Y5Sn3P in P63/mcm by r²SCAN -> Re(ε) at 633 nm 8.2, imaginary part of the dielectric constant at a wavelength of 633 nm 20